First-principles data

Task: estimate the DFT-r2SCAN result for Mg₅Zn₂In (I4/mcm, no. 140).
Answer: width of hyperbolic range 0.00 eV and mean interband ε2 from 800 to 2500 nm 77

Task: estimate the DFT-r2SCAN result for Mg₂PdGa₃ (Pmm2, no. 25).
Answer: width of hyperbolic range 0.00 eV and mean interband ε2 from 800 to 2500 nm 38

Q: What does DFT-r2SCAN give for La₃IrIn (P2₁/m, no. 11)?
A: The width of hyperbolic range is 0.00 eV and the mean interband ε2 from 800 to 2500 nm is 34.

Task: estimate the r2SCAN+rVV10 result for BaGa (R3̄m, no. 166).
Answer: width of hyperbolic range 0.00 eV and mean interband ε2 from 800 to 2500 nm 21

Task: estimate the DFT-r2SCAN result for Ca₂Ag₄Zn₃In (P4̄m2, no. 115).
Answer: width of hyperbolic range 0.00 eV and mean interband ε2 from 800 to 2500 nm 43

Q: What does DFT-r2SCAN give for Y₃Pd₅Ag (P6₃/mcm, no. 193)?
A: The width of hyperbolic range is 0.00 eV and the mean interband ε2 from 800 to 2500 nm is 32.

Q: What does r2SCAN+rVV10 give for La₃Y₂Se₆ (R3̄m, no. 166)?
A: The width of hyperbolic range is 0.36 eV and the mean interband ε2 from 800 to 2500 nm is 14.

Q: What does DFT-r2SCAN give for HfCu₄Zn₅ (P4/mmm, no. 123)?
A: The width of hyperbolic range is 0.00 eV and the mean interband ε2 from 800 to 2500 nm is 45.

Task: estimate the r2SCAN+rVV10 result for La₄PS₃ (I4/mmm, no. 139).
Answer: width of hyperbolic range 0.00 eV and mean interband ε2 from 800 to 2500 nm 1.6

Q: What does DFT-r2SCAN give for RhAgIn₂ (P4/mmm, no. 123)?
A: The width of hyperbolic range is 0.00 eV and the mean interband ε2 from 800 to 2500 nm is 34.

Q: What does DFT-r2SCAN give for LaMg₈Zn₄ (I4/mmm, no. 139)?
A: The width of hyperbolic range is 0.00 eV and the mean interband ε2 from 800 to 2500 nm is 60.

Task: estimate the DFT-r2SCAN result for Y₃MgRhIr₂Zn₂ (Amm2, no. 38).
Answer: width of hyperbolic range 0.00 eV and mean interband ε2 from 800 to 2500 nm 39

Q: What does DFT-r2SCAN give for YAgIn₂ (P4/mmm, no. 123)?
A: The width of hyperbolic range is 0.00 eV and the mean interband ε2 from 800 to 2500 nm is 27.

Q: What does DFT-r2SCAN give for ScZnIn₂ (Cmcm, no. 63)?
A: The width of hyperbolic range is 0.00 eV and the mean interband ε2 from 800 to 2500 nm is 45.

Task: estimate the DFT-r2SCAN result for Ce₂AmO₆ (P3̄m1, no. 164).
Answer: width of hyperbolic range 0.23 eV and mean interband ε2 from 800 to 2500 nm 1.6

Q: What does DFT-r2SCAN give for Y₈P₃OSe₄ (R3̄m, no. 166)?
A: The width of hyperbolic range is 0.00 eV and the mean interband ε2 from 800 to 2500 nm is 14.

Q: What does DFT-r2SCAN give for Sr₂Rh₃Sn₄ (Fmmm, no. 69)?
A: The width of hyperbolic range is 0.00 eV and the mean interband ε2 from 800 to 2500 nm is 32.

Q: What does DFT-r2SCAN give for BaAg₅In₇ (Imm2, no. 44)?
A: The width of hyperbolic range is 0.00 eV and the mean interband ε2 from 800 to 2500 nm is 67.

Task: estimate the DFT-r2SCAN result for IrCu₅Ga₂ (Pbam, no. 55).
Answer: width of hyperbolic range 0.00 eV and mean interband ε2 from 800 to 2500 nm 52

Q: What does DFT-r2SCAN give for Zr₄NS₅ (C2/m, no. 12)?
A: The width of hyperbolic range is 0.67 eV and the mean interband ε2 from 800 to 2500 nm is 3.6.

Task: estimate the DFT-r2SCAN result for Nb₂RhPd (P4/mmm, no. 123).
Answer: width of hyperbolic range 0.00 eV and mean interband ε2 from 800 to 2500 nm 37

Task: estimate the DFT-r2SCAN result for La₈RuIn₂ (C2/m, no. 12).
Answer: width of hyperbolic range 0.00 eV and mean interband ε2 from 800 to 2500 nm 44

Q: What does DFT-r2SCAN give for Ca2Pd4Al3 (Cmce)?
A: The width of hyperbolic range is 0.00 eV and the mean interband ε2 from 800 to 2500 nm is 48.

Task: estimate the DFT-r2SCAN result for La₄PdAu₃ (Pmm2, no. 25).
Answer: width of hyperbolic range 0.00 eV and mean interband ε2 from 800 to 2500 nm 33